| compound | symmetry | system | method | remark | result |
|---|---|---|---|---|---|
| NaBaIn2GaP4 | P-42m | -3% uniaxial strain along [001] | DFT-PBE | - | E_strain 2.683 meV/atom; σ (uniaxial, tension positive) -0.956 GPa |
| Sn₂ZrPtS₄Se₄ | - | sheet, in-plane uniaxial ε = +1.5%, ⊥ shortest lattice translation | DFT-PBEsol | - | E_strain 1.812 meV/atom; uniaxial stress (tension positive) 0.974 N/m |
| Hf3SnS8 | P-3m1 | +3% biaxial strain in the (0001) plane | PBE+D3(BJ) | doubtful | E_strain 18.72 meV/atom |
| Fe₂Pt₃Pd₃ | P4mm, No. 99 | ε_biax = +2.4% in the (001) plane, all other strains zero | PET-OMat-S (machine-learned potential) | - | E_strain 20.56 meV/atom; mean in-plane normal stress in the tension-positive convention 8.858 GPa |
| ordered Sn₀.₂₅Si₀.₇₅ | Fmm2, No. 42 | applied [100]–[001] shear of +3.6% | rSCAN | - | E_strain 4.335 meV/atom; σ_shear 1.559 GPa |
| ordered Ge₀.₃₇₅Si₀.₆₂₅ | Pm, No. 6 | uniaxial [100] strain of -2.4% | DFT-PBE | - | E_strain 5.712 meV/atom; σ (uniaxial, tension positive) -3.439 GPa |
| Fe₃CoNi₂ | P4/mmm, No. 123 | -1% (001) biaxial strain | SevenNet-0 (machine-learned potential) | - | E_strain 1.220 meV/atom; mean in-plane normal stress in the tension-positive convention -1.788 GPa |
| antifluorite Na₂Te | - | +2.4% uniaxial deformation along [111], cell otherwise fixed | PBE+D3(BJ) | doubtful: the cell isn't fully relaxed | E_strain 2.414 meV/atom; σ (uniaxial, tension positive) 0.972 GPa |
| InCu₇O₄ | C2/m, No. 12 | +3.6% (001) biaxial strain | MACE-MPA-0 (machine-learned potential) | - | E_strain 4.842 meV/atom; mean in-plane normal stress in the tension-positive convention 1.492 GPa |
| LaYLu₂O₆ | Pm, No. 6 | uniaxial [100] strain of -1% | DFT-r2SCAN | - | E_strain 0.668 meV/atom; σ (uniaxial, tension positive) -1.272 GPa |
| BaSrBi | I4/mmm, No. 139 | +2% (001) biaxial strain | SevenNet-0 (machine-learned potential) | - | E_strain 2.324 meV/atom; mean in-plane normal stress in the tension-positive convention 0.416 GPa |
| Sn3GeSi2N8 | Pm | +3% biaxial strain in the (001) plane, other dimensions held | DFT-PBEsol | - | E_strain 20.28 meV/atom; mean in-plane normal stress in the tension-positive convention 7.887 GPa |
| Sb₂SeTe₂ | R3m, No. 160 | +2% uniaxial deformation along [112̄0], cell otherwise fixed | PET-OMat-S+D3(BJ) (machine-learned potential) | - | E_strain 2.135 meV/atom; σ (uniaxial, tension positive) 1.146 GPa |
| Bi₂Te₃ | R3̄m, No. 166 | -1% (0001) biaxial strain | PBE+D3(BJ) | - | E_strain 1.489 meV/atom; mean in-plane normal stress in the tension-positive convention -0.659 GPa |
| α-CsSnI3 | Pm-3m | -1% uniaxial strain along [001] | DFT-r2SCAN | - | E_strain 0.684 meV/atom; σ (uniaxial, tension positive) -0.430 GPa |
| ordered Si₀.₁₂₅Ge₀.₈₇₅ | P4̄3m, No. 215 | +2% (110) biaxial strain | AM05 | - | E_strain 8.110 meV/atom; mean in-plane normal stress in the tension-positive convention 2.808 GPa |
| Y2Sc5GaN8 | P4/mmm | +2% biaxial strain in the (001) plane | SevenNet-l3i5 (machine-learned potential) | - | E_strain 10.05 meV/atom; mean in-plane normal stress in the tension-positive convention 6.252 GPa |
| Ba₃Ti₂SnO₉ | P4/mmm, No. 123 | +1.6% (100) biaxial strain | SevenNet-l3i5 (machine-learned potential) | - | E_strain 6.230 meV/atom; mean in-plane normal stress in the tension-positive convention 4.442 GPa |
| KFeTe2 | C2/c | -1.5% biaxial strain in the (010) plane | DFT-HSE06 | doubtful: it includes the strain energy of another functional's geometry | E_strain 8.847 meV/atom |
| InAlO₃ | R3c, No. 161 | ε_biax = +4.5% in the (112̄0) plane, all other strains zero | PBE+D3 | - | E_strain 44.81 meV/atom; mean in-plane normal stress in the tension-positive convention 14.14 GPa |
| Mg2TiSiO6 | R3 | +2% uniaxial strain along [0001] | DFT-PBEsol | doubtful: it includes the strain energy of another functional's geometry | E_strain 5.840 meV/atom |
| Ta2NbW2C5 | R-3m | -3% biaxial strain in the (0001) plane | PET-MAD-S 1.6 (machine-learned potential) | - | E_strain 26.40 meV/atom; mean in-plane normal stress in the tension-positive convention -13.67 GPa |
| Ba2OS | R-3m | +1% biaxial strain in the (0001) plane | PBE+D3(BJ) | - | E_strain 1.612 meV/atom; mean in-plane normal stress in the tension-positive convention 0.944 GPa |
| PbCl2-type YbH₂ | - | uniaxial [100] strain of +1% | MACE-MPA-0 (machine-learned potential) | - | E_strain 0.287 meV/atom; σ (uniaxial, tension positive) 0.818 GPa |
| tetragonal LaOCl | P4/nmm | +1.5% biaxial strain in the (001) plane | DFT-PBE | - | E_strain 2.886 meV/atom; mean in-plane normal stress in the tension-positive convention 1.605 GPa |
| zinc-blende BP | F4̄3m, No. 216 | +3% uniaxial deformation along [111], cell otherwise fixed | GFN1-xTB (tight binding) | - | E_strain 11.97 meV/atom; σ (uniaxial, tension positive) 10.37 GPa |
| CsBiF4 | R-3m | +2.25% shear strain between [0001] and [1-100] | LAK | - | E_strain 0.659 meV/atom; σ_shear 0.466 GPa |
| Mg₃CdN₂I₂ | Cmm2, No. 35 | +2.4% uniaxial deformation along [010], cell otherwise fixed | PBE+D3 | - | E_strain 4.784 meV/atom; σ (uniaxial, tension positive) 2.740 GPa |
| C | - | sheet, +2.4% in-plane biaxial strain | GFN1-xTB (tight binding) | - | E_strain 42.27 meV/atom; mean normal membrane stress (tension positive) 10.19 N/m |
| Zr₇P₄O₈ | P1̄, No. 2 | +1.5% uniaxial deformation along [010], cell otherwise fixed | SevenNet-0 (machine-learned potential) | - | E_strain 1.139 meV/atom; σ (uniaxial, tension positive) 1.445 GPa |
| V2NbMoO8 | Cmmm | +0.8% uniaxial strain along [001] | PET-OMat-S (machine-learned potential) | doubtful: it relaxed to a cell whose proportions differ from the given one's by over 8% | E_strain 1.619 meV/atom; σ (uniaxial, tension positive) 3.293 GPa |
| ordered HgSe₀.₅Te₀.₅ | P4̄m2, No. 115 | applied [110]–[001] shear of +3.6% | PET-OMat-S+D3(BJ) (machine-learned potential) | - | E_strain 1.448 meV/atom; σ_shear 0.408 GPa |